Compound & Space group & System & Theory & Density of states within about 0.2 eV of the Fermi level [states/eV per atom] & Mean Fermi velocity [10⁵ m/s] \\
\hline
TaAgAl & I4mm & on the lattice of TaPtAl & HSE03 & 0.376 & 5.227 \\
Ba2Pt & R-3m & - & HSEsol & 0.431 & 4.778 \\